DFT results

r2SCAN+rVV10 run on Mo2Te3 (molybdenum telluride) (P-1, #2) finished: density = 8.23 g/cm³, energy above competing phases = 166 meV/atom, cohesive energy = 4.03 eV/atom, states at Fermi level = 0.33 per eV per atom